Simulation summary

At the HSE level, the (10-10) surface of AgPt3Ca4 (space group R-3m, No. 166) (5.7 Å film) shows a density of states N(E) averaged over approximately EF ± 0.2 eV of 0.299 states/eV per atom. According to EV93, Co2AuCuSn4 (space group P-3m1) has a density of states N(E) averaged over approximately EF ± 0.2 eV of 0.607 states/eV per atom. At the GGA-PBEsol level, Cu2RuTa (space group I4/mmm, No. 139) shows a density of states N(E) averaged over approximately EF ± 0.2 eV of 0.394 states/eV per atom, a Fermi-surface average of vF of 4.434 10⁵ m/s, a Hill shear modulus of 76.97 GPa, a Young's modulus (Voigt–Reuss–Hill average) of 207.5 GPa, an elastic tensor component C11 of 309.3 GPa and an elastic tensor component C12 of 242.2 GPa. According to optB88-vdW, the (100) surface of PtNi2Ga (space group I-4m2) (5.6 Å film) has a density of states N(E) averaged over approximately EF ± 0.2 eV of 1.306 states/eV per atom. At the r²SCAN level, the (110) surface of AlRh8 (space group I4/mmm, No. 139) (17.0 Å film) shows a density of states N(E) averaged over approximately EF ± 0.2 eV of 1.405 states/eV per atom. At the r²SCAN level, the (110) surface of Hf4CN (space group I41md) (5.3 Å film) shows a density of states N(E) averaged over approximately EF ± 0.2 eV of 0.767 states/eV per atom. At the r²SCAN level, a thin film exposing the (0001) face of Ni9Pt2Mn (about 12 Å thick ({111} on the underlying cubic axes), with Co for the outermost Ni) shows a density of states N(E) averaged over approximately EF ± 0.2 eV of 0.785 states/eV per atom, a spin polarization near the Fermi level of -73.30 % and a largest single-site spin moment (m_max) of 3.723 Bohr magnetons. At the WC level, Zn5ZrMg4 (space group P4/mmm, No. 123) (remark: doubtful) shows a density of states N(E) averaged over approximately EF ± 0.2 eV of 0.325 states/eV per atom.